amorphous HfO2 surface with an OH density of 6.7 nm⁻², reaction C2H5* + H2O → C2H6O + H* at a full inhibitor layer of iodoethane (bound by EtI → C2H5* + I*; 1.7 per nm²), surface cell area 1.19 nm²
functional: r2SCAN+rVV10
remark: one patch of a glass that a learned potential made; other bonds change too
length of the new H-O bond in the product (shorter of two): 0.96 Å
length of the new H-O bond in the product (longer of two): 0.97 Å